DFT results

formula; space group; theory; DOS within ~0.4 eV of E_F [states/eV per atom]
SnP₃ (tin triphosphide); #166; LDA; 0.220
tetragonal lanthanum carbide; -; PBE; 0.343
C₃HfNbTi; #156; PBEsol; 0.258
LiAg3; I4/mmm; PBEsol; 0.279